DFT results

Crystal, Space group, Case, Theory, Remark, Result
V2EuLaO8, I-4m2, -, MS2, -, DOS near EF (about ±0.4 eV) 0.280 states/eV per atom; spin polarization around the Fermi energy 97.40 %; maximum atom-resolved spin moment 5.942 μ_B
ZnSiPAs, R3m, "Li substituting for Zn, 1 in 7", rev-vdW-DF2, -, DOS near EF (about ±0.4 eV) 0.271 states/eV per atom
Ga2SbBi, R3m, "Te at the Bi position (Te(Bi)), 25% Te", r²SCAN, -, DOS near EF (about ±0.4 eV) 0.182 states/eV per atom
ordered Sn0.125Ge0.75Si0.125, P3m1, "neutral native Ge interstitial (Ge(i)), 32-atom cell", r²SCAN, -, DOS near EF (about ±0.4 eV) 0.124 states/eV per atom
TiZrHf2N4, Pmmm, -, GGA-PBE, -, DOS near EF (about ±0.4 eV) 0.354 states/eV per atom
ordered Hf0.75Zr0.25N, Pm-3m, -, GGA-PBE, -, DOS near EF (about ±0.4 eV) 0.308 states/eV per atom
MoWGeSi3, Amm2, "neutral W vacancy (V(W)), 36-atom cell", LDA, -, DOS near EF (about ±0.4 eV) 0.149 states/eV per atom
NbWAlC, P63mc, "Cd substituting for Al, 1 in 8", GGA-PBEsol, -, DOS near EF (about ±0.4 eV) 0.422 states/eV per atom
Nb2AsP, Imm2, "neutral Nb vacancy (next to 2 As and 4 P), 36-atom cell", r2SCAN+SOC, -, DOS near EF (about ±0.4 eV) 0.422 states/eV per atom
NbRu2Al, Fm-3m, -, GGA-PBE, -, DOS near EF (about ±0.4 eV) 0.113 states/eV per atom
yttrium hexaboride (YB6), Pm-3m, "neutral Y vacancy (V(Y)), 28-atom cell", r²SCAN, -, DOS near EF (about ±0.4 eV) 0.056 states/eV per atom
TaSi3C4, P3m1, -, AM05, doubtful, DOS near EF (about ±0.4 eV) 0.227 states/eV per atom